dimolybdenum nitride (R-3m) was studied in DFT-LDA, where its formation energy equals -0.5 eV/atom. When Mo2N (phase not stated) is measured, the formation enthalpy is -19.5 kcal/mol (298 K).
Within PET-OMAD-S (machine-learned potential), ZrTiNbN3 (Imm2) is found to have a formation energy of -1.7 eV/atom.
Sn3GaZr5 (P6_3/mcm) was studied in DFT-LDA, where its formation energy equals -0.7 eV/atom.
NiAs-type vanadium phosphide was studied in r2SCAN meta-GGA (remark: doubtful: it includes the strain energy of another functional's geometry), where its formation energy equals -0.9 eV/atom. In the lab, VP (P63/mmc) shows a formation enthalpy of -255.2 kJ/mol (298 K).
CuAg2TaS2Te2 (Cmm2) was studied in DFT (PBE), where its formation energy equals -0.4 eV/atom.
LuYO3 (C2/m) was studied in DFT (PBEsol), where its formation energy equals -3.6 eV/atom.
Within DFT (PBEsol), gadolinium dodecaboride (Fm-3m) is found to have a formation energy of -0.3 eV/atom.
Within PET-MAD-S 1.6 (machine-learned potential), ordered Hf0.5Ti0.5S2 (Cmmm) is found to have a formation energy of -1.6 eV/atom.
Al5P2As3 (I-4m2) was studied in r2SCAN meta-GGA, where its formation energy equals -0.7 eV/atom.
ordered Si0.25Ge0.75O2 (C2) was studied in DFT (PBEsol), where its formation energy equals -1.9 eV/atom.
TaYBr2Cl6 (P1) was studied in DFT-LDA (remark: doubtful: it includes the strain energy of another functional's geometry), where its formation energy equals -1.9 eV/atom.
ordered Sn0.5Ge0.5Bi2Te4 (P-1) was studied in DFT-LDA (remark: doubtful: it includes the strain energy of another functional's geometry), where its formation energy equals -0.1 eV/atom.
Within DFT (PBEsol), AuBe (P213) is found to have a formation energy of -0.2 eV/atom.
Al2PSb (Pmm2) was studied in DFT (PBEsol), where its formation energy equals -0.3 eV/atom.
Within PET-OMat-S (machine-learned potential), Au3Ti (I4/mmm) is found to have a formation energy of -0.3 eV/atom.
ordered Sn0.25Si0.25Ge0.5O2 (P-1) was studied in DFT (PBE), where its formation energy equals -1.7 eV/atom.
Al5ScN6 (C2/m) was studied in r2SCAN meta-GGA, where its formation energy equals -1.6 eV/atom.
ordered Zn0.5Cd0.5S (Cm) was studied in r2SCAN meta-GGA, where its formation energy equals -0.9 eV/atom.
A nanosheet of HfSeTe (P3m1) (1-layer-thick film) was studied in SevenNet-0 (machine-learned potential) (remark: doubtful: it includes the strain energy of another functional's geometry), where its formation energy equals -1.1 eV/atom.
A nanosheet of ordered Sn0.5Ge0.5Te1.25Se0.75 was studied in r2SCAN meta-GGA, where its formation energy equals 0.0 eV/atom.
Within SevenNet-l3i5 (machine-learned potential), GaAlPbO4 (Cc) is found to have a formation energy of -2.1 eV/atom.
CoCu2 (I4/mmm) was studied in DFT (PBE), where its formation energy equals 0.1 eV/atom.
ordered Ba0.5Sr0.5HfO3 (I-42m) was studied in DFT (PBEsol) (remark: doubtful: it includes the strain energy of another functional's geometry), where its formation energy equals -3.4 eV/atom.
ordered Ta0.5Nb0.5N (Pc) was studied in r2SCAN meta-GGA, where its formation energy equals -1.3 eV/atom.